Simulation summary

amorphous SiO2 with 4.1 OH per 100 Å² of surface, reaction O-H* + Mo(cht)(CO)3 → O-Mo(CO)3(cht·H)* (Mo(cht)(CO)3 = tricarbonyl(cycloheptatriene)molybdenum) at a full inhibitor layer of butylphosphonic acid (bound by BuPO3H2 + OH* → PC4H10O3* + H2O; 3.4 per nm²), 1.45 nm² supercell / optB88-vdW//r²SCAN+rVV10 (remark: not checked against measurements; an unconfirmed saddle; one patch of a glass that a learned potential made; the slab has a lower form) / energy of the transition state with respect to the separated reactants: 1.81 eV / activation barrier relative to the adsorbed state: 2.79 eV / ΔE‡ shift of the TS level by the inhibitor (inhibited − uninhibited, best site on each): 2.07 eV